First-principles data

| Crystal | Symmetry | Method | Remark | Result |
|---|---|---|---|---|
| GaAs/HgZnS (50% Hg), pseudomorphic on GaAs(110) | - | HSE06 + spin-orbit coupling | this method failed a lab check: barrier for electrons | electron barrier from the first layer into the second -0.752 eV |
| Pb-doped Cu at 700 K | - | r2SCAN | - | free energy of segregation to grain boundaries -0.864 eV; segregation energy at the deepest site -1.33 eV; volume added per dissolved atom 14.3 Å³ |
| tetradymite-type Sb2Te2Se | R-3m | r2SCAN+D4 | - | density 6.13 g/cm³; energy above competing phases -12 meV/atom |
| Pm-3m LiTl(110)/Ia-3 La₂O₃(110) contact | - | r2SCAN+rVV10 with HSE06 band edges | this method failed a lab check: a barrier's change between two metals on one substrate | electron barrier 1.25 eV; hole barrier 3.66 eV |
| P63mc CdSe(10-10) on Fm-3m SrS(100) | - | r2SCAN+rVV10 with HSE06 band edges | - | valence offset (film less substrate) 0.728 eV; conduction offset (film less substrate) -1.23 eV |
| F-43m ZnS(110) on a R-3c LaAlO₃(11-20) substrate, coincidence cell 2 | - | r2SCAN+rVV10 | - | work of separation 1.36 J/m²; shortest distance across 1.99 Å; interface dipole 1.28 eV |
| SrFI on In2Se3-oct | - | r2SCAN+rVV10 with HSE06 band edges | - | electron barrier from the lower sheet into the upper 3.59 eV |
| Pnma GdGaO₃(001) on an I4/mcm BaTe₂(101) substrate | - | r2SCAN+rVV10 | - | work of separation 1.00 J/m²; shortest distance across 2.43 Å; interface dipole -0.390 eV |